Calculated properties

According to DFT (r2SCAN), hexagonal Hf2Nb3Ru (space group P63/mmc) has a total DOS at the Fermi energy calculated with SOC of 0.54 per eV per atom and a cohesive energy including spin-orbit coupling of 6.43 eV atom⁻¹.

At the r2SCAN+rVV10 level, monoclinic LiAg2Bi3Se6 (space group C2/m) shows an average QTAIM atomic volume of Li of 4.1 Å^3, an average QTAIM atomic volume of Ag of 19.5 Å^3, an average QTAIM atomic volume of Bi of 23.4 Å^3 and an average QTAIM atomic volume of Se of 29.6 Å^3.

At the DFT (r2SCAN) level, Ca2LaCu2GaO7 (space group P1) shows a ratio of bulk to shear moduli (K/G) of 2.12, a longitudinal wave speed c_L of 6.15 km s⁻¹, a speed of sound (transverse waves) of 3.31 km s⁻¹, an average elastic wave velocity v_m of 3.70 km s⁻¹, a Debye temperature (Θ_D) of 472 K and a κ_L,min of 1.3 W/m-K.

According to DFT (r2SCAN), Na2Sb(SO4)F3 (space group Cmce) has an energy spacing of the two uppermost valence bands of 0.00 eV.

At the DFT (r2SCAN) level, tetragonal NiGe4 (space group I4/mmm) shows a mass density of 6.78 g/cm3.

At the DFT (r2SCAN) level, orthorhombic PtAuSn2 (space group Pmmn) shows a Drude plasma energy ħΩ_p of 5.30 eV, an RMS Fermi velocity of 8.06 ×10⁵ m/s, a ρλ of 14.7 ×10⁻¹⁶ Ω m², a smallest intraband plasma frequency of 4.22 eV, a maximum plasma frequency of 6.05 eV and a resistivity–mean free path product along the best axis of 11.6 ×10⁻¹⁶ Ω m².

According to DFT (r2SCAN), Ni6ZnP (space group R-3m) has a main component V_zz of the EFG tensor at Zn of -1.45 ×10²¹ V/m², a quadrupole asymmetry parameter for zinc of 0.00, a Zn quadrupolar coupling constant C_Q (absolute value) of 4.29 MHz, a max. NQR freq. (Zn) of 1.29 MHz, a main component V_zz of the EFG tensor at P of -4.04 ×10²¹ V/m² and a quadrupole asymmetry parameter for phosphorus of 0.00.

At the DFT (r2SCAN) level, tetragonal Zr4AgIn5 (space group P4/mmm) shows a density of electronic states at ε_F of 0.53 per eV per atom.